Simulation summary

1. BaCuSO (Pmmm): SevenNet-0 (machine-learned potential) polycrystalline shear modulus in the Voigt-Reuss-Hill approximation 20.26 GPa, Hill-averaged Young's modulus 55.24 GPa, BaCuO₂–BaCuS₂ mixing energy (P4/mmm endmembers as reference) 165.6 meV/atom, Poisson's ratio (Hill) 0.363, longitudinal sound velocity v_l (polycrystalline) 4.270 km s⁻¹, transverse sound velocity v_t of the polycrystalline aggregate 1.979 km s⁻¹
2. Ge₂Si₅C₅ (P3m1, #156), Sn replacing Si (site 3 of 5), sublattice concentration 1/20: MACE-MPA-0 (machine-learned potential) substitutional energy -0.11 eV
3. Rh₄SrSi₃ (P4/mmm, #123), neutral antisite Si on the Rh sublattice, 32 atoms per supercell: r²SCAN+D3(BJ)+SOC DOS within ~0.4 eV of E_F 0.356 states/eV per atom
4. kieserite-type H₂NiSeO₅: r²SCAN lattice parameter a 6.896 Å, b-axis length 8.023 Å, c-axis lattice parameter 7.503 Å
5. Zr5Ni4Al (P4/m), Sc substituting for Zr (4-fold site), 1 in 15: r²SCAN lattice parameter a 7.176 Å, c-axis lattice parameter 3.304 Å, avg. dopant–NN distance (4 neighbors) 2.792 Å, relative change in mean atomic volume 0.047 %
6. Cs₃F₂Cl (P-3m1, #164): TM (remark: doubtful: it includes the strain energy of another functional's geometry) ΔE_f -2.49 eV per atom
7. MgTi5Ni6 (Immm): GGA-PBEsol DOS within ~0.4 eV of E_F 1.067 states/eV per atom
8. barium hexafluorotitanate (BaTiF₆) (R-3m, #166), (11-20) facet, 3.7 Å slab: r²SCAN surface energy γ 0.32 J m-2
9. Ni₂BaSi (P6₃/mmc, #194): HSE (remark: doubtful: it includes the strain energy of another functional's geometry) ΔE_f -0.43 eV per atom
10. As₂S₂Se, two-dimensional crystal: WC VBM depth below vacuum 5.43 eV
11. InZnAg (P3m1, #156), Sn replacing In, sublattice concentration 1/9: GGA-PBEsol DOS within ~0.4 eV of E_F 0.327 states/eV per atom
12. Al₄Ga₄P₅As₃ (Pmm2, #25), neutral P self-interstitial, 32-atom supercell, referenced to the pure elements: MACE-MPA-0+D3(BJ) (machine-learned potential) formation energy 2.55 eV
13. Mg3CdZn4S8 (P3m1), Bi substituting for Mg (site 1 of 3), 1 in 9: r²SCAN lattice parameter a 3.935 Å, c-axis lattice parameter 25.99 Å, avg. dopant–NN distance (4 neighbors) 2.786 Å, relative change in mean atomic volume 1.620 %
14. AlIn₃N₃As (P3m1, #156), Sn replacing As, sublattice concentration 1/4: optB86b-vdW (remark: doubtful: it includes the strain energy of another functional's geometry) substitutional energy 1.74 eV
15. Rh₆ScP₄ (P-6, #174), Ru replacing Rh (11-fold site), sublattice concentration 1/18: GGA-PBEsol DOS within ~0.4 eV of E_F 0.478 states/eV per atom
16. Fe₂Y₃B₂N₃ (I4/mmm, #139), neutral missing Fe atom, 50 atoms per supercell: vdW-DF-C09 DOS within ~0.4 eV of E_F 0.324 states/eV per atom, spin polarisation near the Fermi level -10.87 %, total magnetization of the cell 11.14 μB, largest local magnetic moment (spin contribution) 1.540 μB
17. B4PAsSb2 (I-42m), neutral Sb-on-P antisite, 40-atom cell: WC calculated largest energy gap near the Fermi level 0.762 eV, calculated energy separation between the highest filled and lowest empty states 0.762 eV
18. (101)-oriented Al₅Pd₄Co surface (P4/mmm, #123), 5.8 Å slab: GGA-PBEsol magnetization M 0.02 μB per atom
19. (10-11)-oriented Hf₄C₃ surface (R-3m, #166), 11.3 Å slab: r²SCAN vacuum work function 4.31 eV
20. InScGe₂O₇ (C2, #5), neutral In self-interstitial, 33-atom supercell, referenced to the pure elements: HSE (remark: doubtful: it includes the strain energy of another functional's geometry) formation energy 4.69 eV
21. (010)-oriented SnTiS₄ surface (P2₁/c, #14), 9.2 Å slab: N12 conduction band minimum below the vacuum level 4.83 eV
22. (110)-oriented AlGa₂Co₃ surface (P4/mmm, #123), 8.0 Å slab: r²SCAN surface energy γ 1.91 J m-2
23. Ag2HgBr4 (I-4): HSE ΔE_f -0.59 eV per atom
24. (11-20)-oriented RuLiRbF₆ surface (P312, #149), 7.9 Å slab: HSEsol conduction band minimum below the vacuum level 5.83 eV